polar orthorhombic zirconium oxide, substitutional Si on the Zr site by r2SCAN with HSE06 band edges (remark: further charges may be stable) => transition level above valence band (+4/+3) 0.72 eV
Cu$_{10}$Te$_4$S$_{13}$ [Cm], substitutional Cl on the S site, crystallographic site 4b, atomic coordinates (0.37, 0.37, 0.52) by HSE06 (remark: further charges may be stable) => transition level above valence band (0/-1) 0.82 eV, transition level below conduction band (0/-1) 0.43 eV
melt-quenched amorphous HfSiO (atomic ratio Hf:Si:O = 16.7:16.7:66.7), Ag in an interstitial position, site-averaged by r²SCAN (remark: the same calculation in HSE06 failed its lab check; a learned potential made the glass) => transition level above valence band (+2/+1) -0.09 eV, transition level above valence band (+1/0) 3.84 eV, transition level above valence band (0/-1) 3.38 eV, transition level above valence band (+1/-1) 3.61 eV
2H-BaNiO3 [P63/mmc], Ba on Ni's site by r2SCAN with HSE06 band edges (remark: further charges may be stable) => transition level above valence band (+2/+1) 1.55 eV, transition level below conduction band (+2/+1) 1.70 eV